DFT results

r2SCAN on HSE06 geometries gives the B_Si–In_Si center in Si (charge -1, spin 1/2, about C3v symmetry, nucleus: Si with 4 Si at 2.35 to 2.36 Å, 6.25 Å from the atom with the most spin, mean of 3 alike) a net spin on the atom (in its Voronoi cell) of 0.019 electrons.